Simulation summary

We ran PBE on rhombohedral LiSbO2 in R-3m, #166 and found that its effective mass of electrons is 0.38 mₑ.
We ran mBJ on orthorhombic Ge5Si in Imm2, #44 ((001) plane strained biaxially by +0.75%) (remark: doubtful) and found that its effective mass of electrons is 0.15 mₑ.
We ran r2SCAN+D3(BJ) on tetragonal Rb3Na2Br5 in I4/mmm, #139 ((001) plane strained biaxially by +4.5%) and found that its effective mass of electrons is 0.40 mₑ.
When orthorhombic Mo3WS8 in Imm2, #44 (uniaxially strained by +1.5% along [001], zero transverse strain) is calculated with PBE+D3(BJ) (remark: doubtful), the effective mass of electrons is 0.61 mₑ.
We ran PBEsol on rhombohedral AlGaMgO4 in R3m, #160 (at 6 GPa) and found that its effective mass of electrons is 0.32 mₑ.
When trigonal CsLi3S2 in P-3m1, #164 is calculated with PBE, the effective mass of electrons is 0.44 mₑ.
When LaLuTa2O8 in C2 (-3.6% biaxial strain in the (100) plane) is calculated with PBEsol, the effective mass of electrons is 1.28 mₑ.
When trigonal Ge2Ga2O5 in P-3m1, #164 is calculated with r2SCAN+rVV10, the effective mass of electrons is 0.89 mₑ.
When rhombohedral MgGeN2 in R-3m, #166 is calculated with PBE+D3+SOC, the effective mass of electrons is 0.38 mₑ.
We ran PBEsol on tetragonal Pb3Zr2O7 in I4/mmm, #139 and found that its effective mass of electrons is 0.40 mₑ.
When tetragonal Al5Sb3As2 in I-4m2, #119 is calculated with PBEsol, the effective mass of electrons is 0.13 mₑ.
When monoclinic Sn2WO5 in C2/m, #12 is calculated with PBEsol, the effective mass of electrons is 0.82 mₑ.
We ran r2SCAN on tetragonal ZrO2 in P4_2/nmc, #137 (+4.5% [001]/[100] shear strain) and found that its effective mass of electrons is 0.86 mₑ.
When monoclinic InGa3N4 in Pm, #6 ([010] axis strained uniaxially by +2%) is calculated with LDA, the effective mass of electrons is 0.10 mₑ.
We ran PBEsol on rhombohedral LiInAsCl in R3m, #160 and found that its effective mass of electrons is 0.09 mₑ.
We ran PBE on ilmenite MgTiO3 (remark: doubtful) and found that its effective mass of electrons is 3.60 mₑ.
We ran LDA on rhombohedral Cd5S3Se2 in R3m, #160 ((0001) plane strained biaxially by +3%) and found that its effective mass of electrons is 0.06 mₑ.
When monoclinic Ge3Si3N8 in Pm, #6 is calculated with PBEsol, the effective mass of electrons is 0.38 mₑ.
We ran PBEsol on SrAl2HfO6 in R32 and found that its effective mass of electrons is 0.64 mₑ.
When orthorhombic Ge3SiO8 in Cmmm, #65 ((100) plane strained biaxially by +0.5%) is calculated with PBE, the effective mass of electrons is 0.25 mₑ.
When rhombohedral MgZn4O5 in R3m, #160 ((0001) plane strained biaxially by +3%) is calculated with PBE, the effective mass of electrons is 0.16 mₑ.
When trigonal Mo2S3Se in P3m1, #156 ((0001) biaxial strain, ε∥ = +3%, ε⊥ = 0) is calculated with GFN1-xTB (tight binding) (remark: doubtful: it relaxed to a cell whose proportions differ from the given one's by over 8%), the effective mass of electrons is 0.80 mₑ.
We ran PBEsol on hexagonal ZrSiC2 in P6_3mc, #186 and found that its effective mass of electrons is 0.46 mₑ.
We ran PBE on monoclinic SnMgGe2N4 in Cm, #8 (remark: doubtful: the k-points may have missed a band edge, or a crossing of bands) and found that its effective mass of electrons is 0.56 mₑ.